Computed values

| formula | case | method | remark | result |
|---|---|---|---|---|
| a-HfO2 with an OH site density of 6.7 sites/nm² | reaction O-[C4H12NSi]* + HfCp(OMe)3 → O-Hf(C5H5)(OMe)2* + [C4H12NSi]OMe (HfCp(OMe)3 = (cyclopentadienyl)trimethoxohafnium) at a full inhibitor layer of bis(dimethylamino)dimethylsilane (bound by SiMe2(NMe2)2 + H* → SiC4H12N* + C2H7N; 1.7 per nm²), 1.19 nm² cell, gas at 10 Pa | transition-state theory on optB88-vdW//r2SCAN+rVV10 | not checked against measurements; a higher saddle may lie on the way; no saddle was found; one patch of a glass that a learned potential made; the products lie above the transition state; with estimated vibrations | log10 of the net turnover frequency in s⁻¹ at 150 °C, neglecting competing reactions -4.3; log10 of the net turnover frequency in s⁻¹ at 250 °C, neglecting competing reactions -4.6; log10 of the net turnover frequency in s⁻¹ at 350 °C, neglecting competing reactions -4.8 |
| methylated amorphous SiO2 (a model of SiOCH), with 2.8 Si-CH3 and 1.4 OH per nm², carrying the product of O-H* + Mo(NMe2)4 → O-Mo(NMe2)3* + HNMe2 | H2 adsorbed, 1.45 nm² cell, gas at 10 Pa | transition-state theory on HSE06-D3(BJ)//r2SCAN+rVV10 | not checked against measurements; a bond of the adsorbed molecule is much longer than in the gas; one patch of a glass that a learned potential made; the slab may have a lower form | log10(equilibrium coverage) of the molecularly adsorbed species at 250 °C, as a fraction of sites and with reactions neglected -11.4 |
| clean (100)-oriented TiN surface | tricarbonyl(cycloheptatriene)molybdenum adsorbed on a full inhibitor layer of trimethoxy(propyl)silane (bound by Si(nPr)(OMe)3 → SiC5H13O2* + CH3O*; 1.7 per nm²), less one molecule per cell,, 1.78 nm² cell, gas at 10 Pa | transition-state theory on rev-vdW-DF2//r2SCAN+rVV10 | not checked against measurements; with estimated vibrations | log10(equilibrium coverage) of the molecularly adsorbed species at 250 °C, as a fraction of sites and with reactions neglected -2.4 |
| clean (110) facet of W | reaction [C4H9S]* + Hf(MeCp)2Me(OMe) → Me* + [C4H9S]Hf(MeCp)2(OMe) (Hf(MeCp)2Me(OMe) = methoxo(methyl)bis(methylcyclopentadienyl)hafnium) at a full inhibitor layer of butanethiol (bound by BuSH → C4H9S* + ½ H2; 6.1 per nm²), less one molecule per cell,, 1.48 nm² cell, gas at 10 Pa | transition-state theory on optB88-vdW//r2SCAN+rVV10 | not checked against measurements; from a constrained structure, not a true saddle; the final products' energy is unknown; the reference layer relaxed to a lower form; with estimated vibrations | log10 of the net turnover frequency in s⁻¹ at 150 °C, neglecting competing reactions -58.4; log10 of the net turnover frequency in s⁻¹ at 250 °C, neglecting competing reactions -48.2; log10 of the net turnover frequency in s⁻¹ at 350 °C, neglecting competing reactions -41.3 |
| clean (0001) facet of Ru | reaction HfCp(NMe2)3 → Hf(C5H5)(NMe2)2* + NMe2* (HfCp(NMe2)3 = (cyclopentadienyl)tris(dimethylamido)hafnium) at a full inhibitor layer of octylphosphonic acid (bound by OctPO3H2 → PC8H18O3* + ½ H2; 5.7 per nm²), 1.57 nm² cell | rev-vdW-DF2//r2SCAN+rVV10 | not checked against measurements; a surface atom is drawn up, over an unknown barrier; from a constrained structure, not a true saddle | transition-state energy referenced to the reactants at infinite separation 10.02 eV; activation barrier relative to the adsorbed state 10.46 eV; transition-state energy difference between the inhibited and uninhibited surfaces (inhibited − uninhibited, each at its best site) 11.80 eV |